DFT results

Task: estimate the DFT-r2SCAN result for GaNi4Mn (space group C2/m, monoclinic).
Answer: electronic density of states at the Fermi level N(EF) 0.65 per eV per atom

Task: estimate the DFT-r2SCAN result for Sn2Pt2Sr (space group C2/m, monoclinic).
Answer: electronic density of states at the Fermi level N(EF) 0.33 per eV per atom

Q: What does r2SCAN+U give for PuCu2Cs2O6 (space group C2/m, monoclinic)?
A: The electronic density of states at the Fermi level N(EF) is 0.045 per eV per atom.

Task: estimate the DFT-r2SCAN result for MgZr2Ga9 (space group P4/mmm).
Answer: electronic density of states at the Fermi level N(EF) 0.41 per eV per atom

Task: estimate the DFT-r2SCAN result for Zn4PdSc (space group F-43m, cubic).
Answer: electronic density of states at the Fermi level N(EF) 0.74 per eV per atom

Q: What does DFT-r2SCAN give for AuRhRuNb (space group Pmmm, orthorhombic)?
A: The electronic density of states at the Fermi level N(EF) is 0.71 per eV per atom.

Q: What does DFT-r2SCAN give for Cu3SF2 (space group Imm2)?
A: The electronic density of states at the Fermi level N(EF) is 0.32 per eV per atom.

Task: estimate the DFT-r2SCAN result for Ti5AuSb3 (space group P63/mcm).
Answer: electronic density of states at the Fermi level N(EF) 0.43 per eV per atom

Task: estimate the DFT-r2SCAN result for V3Ag2SeS6 (space group Amm2, orthorhombic).
Answer: electronic density of states at the Fermi level N(EF) 0.048 per eV per atom

Task: estimate the DFT-r2SCAN result for GaPt3La2Ge4 (space group P-4m2, tetragonal).
Answer: electronic density of states at the Fermi level N(EF) 0.37 per eV per atom

Task: estimate the DFT-r2SCAN result for Ca2RhCu3Ga4 (space group P-4m2).
Answer: electronic density of states at the Fermi level N(EF) 0.39 per eV per atom

Q: What does DFT-r2SCAN give for Zn2PdRh (space group P4/mmm, tetragonal)?
A: The electronic density of states at the Fermi level N(EF) is 0.21 per eV per atom.

Q: What does DFT-r2SCAN give for InZn2Pt4Hf (space group P4/mmm, tetragonal)?
A: The electronic density of states at the Fermi level N(EF) is 0.26 per eV per atom.

Q: What does r2SCAN+rVV10 give for Cs5PdAs2 (space group P63/mmc)?
A: The electronic density of states at the Fermi level N(EF) is 0.60 per eV per atom.

Task: estimate the DFT-r2SCAN result for Al9Pd4La11 (space group Cmmm, orthorhombic).
Answer: electronic density of states at the Fermi level N(EF) 0.55 per eV per atom

Q: What does DFT-r2SCAN give for Ag3Mg4Mo6O24 (space group P-1)?
A: The electronic density of states at the Fermi level N(EF) is 0.23 per eV per atom.

Q: What does DFT-r2SCAN give for Ga2Mg4N (space group I41/amd, tetragonal)?
A: The electronic density of states at the Fermi level N(EF) is 0.11 per eV per atom.

Task: estimate the DFT-r2SCAN result for SnAgSrBa (space group F-43m, cubic).
Answer: electronic density of states at the Fermi level N(EF) 0.69 per eV per atom

Task: estimate the DFT-r2SCAN result for IrCoCuS4 (space group Imma, orthorhombic).
Answer: electronic density of states at the Fermi level N(EF) 0.64 per eV per atom

Q: What does DFT-r2SCAN give for NiCo (space group C2/m, monoclinic)?
A: The electronic density of states at the Fermi level N(EF) is 0.84 per eV per atom.

Q: What does DFT-r2SCAN give for La11In6Ge4 (space group I4/mmm)?
A: The electronic density of states at the Fermi level N(EF) is 0.63 per eV per atom.

Q: What does DFT-r2SCAN give for Y6PdSe2S3 (space group C2/m)?
A: The electronic density of states at the Fermi level N(EF) is 0.46 per eV per atom.

Q: What does DFT-r2SCAN give for Ga2ZnIr2NiHf3 (space group Amm2, orthorhombic)?
A: The electronic density of states at the Fermi level N(EF) is 0.64 per eV per atom.

Q: What does r2SCAN+rVV10 give for ZrNp2Rb3S6 (space group C2/m, monoclinic)?
A: The electronic density of states at the Fermi level N(EF) is 0.30 per eV per atom.

Q: What does DFT-r2SCAN give for V2CaB6 (space group Immm, orthorhombic)?
A: The electronic density of states at the Fermi level N(EF) is 0.32 per eV per atom.

Task: estimate the DFT-r2SCAN result for Mg2IrAu (space group Fm-3m).
Answer: electronic density of states at the Fermi level N(EF) 0.36 per eV per atom

Task: estimate the DFT-r2SCAN result for Cu2ZnSbS4 (space group I-42m).
Answer: electronic density of states at the Fermi level N(EF) 0.41 per eV per atom

Q: What does DFT-r2SCAN give for Ta2CAs (space group R3m)?
A: The electronic density of states at the Fermi level N(EF) is 0.42 per eV per atom.

Task: estimate the DFT-r2SCAN result for AlZr4As (space group P4/mcc, tetragonal).
Answer: electronic density of states at the Fermi level N(EF) 0.53 per eV per atom

Q: What does r2SCAN+rVV10 give for 1T-MoS2 (space group P-3m1)?
A: The electronic density of states at the Fermi level N(EF) is 0.36 per eV per atom.

Q: What does DFT-r2SCAN give for Al3Mo2Sc4C3 (space group C2/c, monoclinic)?
A: The electronic density of states at the Fermi level N(EF) is 0.41 per eV per atom.

Task: estimate the DFT-r2SCAN result for niobium indium carbide MAX phase.
Answer: electronic density of states at the Fermi level N(EF) 0.42 per eV per atom